compound  space group  functional  formation energy per atom [eV per atom]
Hf5Mg  P4/mmm  MACE-MPA-0 (machine-learned potential)  0.05